{"formula": "tungsten silicide (WSi₂)", "sg": "I4/mmm, #139", "case": "isolated 0.91 nm thick (110) slab, thickness of 4 atomic planes", "xc": "RPBE on rescaled r2SCAN geometries", "remark": "not checked against measurements", "excess energy over the bulk crystal (0 K) [eV/atom]": 0.396, "excess energy per nominal surface area (0 K) [J/m²]": 2.11}
{"formula": "ZrO2", "sg": "Pca21", "case": "interstitial Pt", "xc": "HSE06", "remark": "this charge state isn't settled", "distance from the Pt atom to its nearest neighbour, O (charge +5) [Å]": 1.97, "distance from the Pt atom to its nearest neighbour, O (charge +4) [Å]": 1.97, "distance from the Pt atom to its nearest neighbour, O (charge +2) [Å]": 1.97, "distance from the Pt atom to its nearest neighbour, O (charge 0) [Å]": 1.95, "distance from the Pt atom to its nearest neighbour, Zr (charge -4) [Å]": 2.43}